## V3Rh7 [#12]
DFT (PBEsol) results
remark: without LO-TO splitting
highest optical phonon frequency at Γ: 263 1/cm

## MoSTe [P63mc], N substituting for S, 1 in 8
r2SCAN+D3(BJ) results
ΔE_sub: 1.89 eV

## Ba4MgIn (110) [#123], t_film = 6.0 Å
PET-MAD-S 1.6 (machine-learned potential) results
surface energy per unit area: 0.35 J/m2

## K4Ag2SbBi [Amm2]
PET-OMAD-S (machine-learned potential) results
mean atomic volume: 33.8 A^3/atom

## V3Al [Cmmm]
DFT (r2SCAN) results
lattice parameter a: 3.069 Å
b: 4.237 Å
lattice parameter c: 8.428 Å

## AuCu [Pm-3m]
BEEF-vdW results
DOS near E_F (about ±0.4 eV): 0.286 states/eV per atom

## AlPSiS, neutral Si vacancy (VSi) in a sheet, supercell of 48 atoms
DFT (r2SCAN) results
remark: doubtful
valence band maximum below the vacuum level: 5.98 eV

## β-InSe [P63/mmc], Si substituting for In, 1 in 16
LAK results
remark: doubtful: it includes the strain energy of another functional's geometry
ΔE_sub: 2.37 eV

## Mg5Sc3 (100) [#139], t_film = 12.6 Å
DFT (PBEsol) results
DOS near E_F (about ±0.2 eV): 1.144 states/eV per atom

## MnCoGe [#189]
MACE-MPA-0 (machine-learned potential) results
formation energy from the elements: -0.21 eV per atom

## WReS4 [#8]
r2SCAN+D3(BJ) results
mean atomic volume: 17.8 A^3/atom

## ScInN2 [#15], C substitutional on N (CN) (next to 3 In and 3 Sc), substitution level 1/16
MACE-MPA-0 (machine-learned potential) results
ΔE_sub: 2.57 eV

## ZnGa8Al2 [P4/mmm], neutral Al vacancy, 33-atom cell
DFT (PBEsol) results
DOS near E_F (about ±0.4 eV): 0.388 states/eV per atom

## TaMoSe4 [#8], atomically thin sheet, 1-layer-thick film
rev-vdW-DF2 results
remark: doubtful: it includes the strain energy of another functional's geometry
formation energy from the elements: -0.66 eV per atom

## LiMgPdSn [#216], In substitutional on Mg (InMg), dopant: In, 25%
rev-vdW-DF2 results
DOS near E_F (about ±0.4 eV): 0.240 states/eV per atom

## Pd2Rh2Ni [#8]
DFT (r2SCAN) results
total magnetic moment per atom: 0.81 μ_B/atom